VAs2O6 (P-31m), start: HSE06 by G0W0 from HSE06 => bandgap from single-shot GW on top of HSE06 2.99 eV, smallest direct QP gap between same-spin bands from one-shot GW on HSE06 3.04 eV, CBM spin splitting ΔE_CBM (G₀W₀/HSE06) 0.00 eV, exchange splitting of the valence band maximum from G0W0 on top of HSE06 0.00 eV